Simulation summary

| Compound | Symmetry | Functional | Heat of formation [eV/atom] |
|---|---|---|---|
| rhombohedral Zr₆As₅N₂H₂ | R3̄m, no. 166 | r2SCAN+D4 | -1.12 |
| hexagonal Hf₂In | P6₃/mmc, no. 194 | r2SCAN meta-GGA | -0.15 |